First-principles data

1. Li7Sb (lithium antimonide) (No. 187): r2SCAN+SOC calculated band gap E_g 0.00 eV
2. CdLiPTe4 (No. 82), under uniaxial strain of -2.4% in the [110] direction, other dimensions fixed: MGGAC calculated smallest direct gap 1.795 eV
3. NaAuC2 (sodium gold carbide) (No. 12): DFT (PBEsol) (remark: doubtful) mean clamped-ion dielectric constant 5.240, direction-averaged n(0) 2.289
4. Hf-Zr-Cu compound HfZr2Cu (No. 123): rev-vdW-DF2 calculated band gap E_g 0.00 eV
5. Sc-Ru-Ag compound Sc3RuAg2 (No. 123): DFT (r2SCAN) room-temperature resistivity 14.9 micro-ohm cm
6. V-Ru compound V2Ru3 (No. 139): AM05 mean atomic volume 13.3 Å3/atom
7. ZnSc6GeN8 (No. 111): DFT (PBEsol) static relative permittivity 13.4
8. Al-Ir compound Al2Ir (No. 47): DFT (PBEsol) N(E) within ~0.2 eV of E_F 0.315 states/eV per atom, isotropically averaged Drude plasma energy 5.059 eV, bulk resistivity × MFP, directional mean 13.88 10⁻¹⁶ Ω m²